C7H7CuINO in P212121 by r²SCAN+rVV10 => mean Bader basin volume (N) 13.7 Å³, mean Bader basin volume (H) 6.2 Å³, mean Bader basin volume (Cu) 14.4 Å³, mean Bader basin volume (C) 10.0 Å³, mean Bader basin volume (O) 18.3 Å³, mean Bader basin volume (I) 43.6 Å³
Cu3Ga4Sr2Zn in P-4m2, #115 by r2SCAN => width of hyperbolic range 0.00 eV, mean interband ε2 from 800 to 2500 nm 29
C2SiSnV4 in P-6m2, #187 by r2SCAN => electrons per atom (filled shells, V 3d) 3.9, band centre from the Fermi level (filled shells, V 3d) -2.69 eV, electrons per atom (filled shells, Sn 5s) 1.4, band centre from the Fermi level (filled shells, Sn 5s) -8.21 eV, electrons per atom (filled shells, Sn 5p) 2.8, electrons per atom (filled shells, Si 3p) 2.9
CuO6PdRh2 in Cmmm, #65 by r2SCAN => formation energy -0.77 eV/atom
ZnRe2O8 in P-3m1 by r²SCAN+rVV10 shifted to the HSE06 gap => refractive index at long wavelengths 1.94, electronic permittivity 3.75, refractive index at 589 nm 1.98, birefringence at long wavelengths 0.009, birefringence at 589 nm 0.009, Abbe number 29
TlCaCo2Cl8 in P-1 by r²SCAN+U+rVV10 => mean electron effective mass 14.00 m_e
CrO12P3SrTi in R3c, #161 by r²SCAN+U => field gradient Vzz (Sr) -14.2 ×10²¹ V/m², field gradient's asymmetry (Sr) 0.00, quadrupole coupling size (Sr) 105 MHz, highest NQR line (Sr) 17.4 MHz, field gradient Vzz (Cr) 0.27 ×10²¹ V/m², field gradient's asymmetry (Cr) 0.00
Na3ScTe6U2 in C2/m, #12 by r²SCAN+rVV10 => field gradient Vzz (Sc) -0.52 ×10²¹ V/m², field gradient's asymmetry (Sc) 0.27, quadrupole coupling size (Sc) 2.78 MHz, highest NQR line (Sc) 0.591 MHz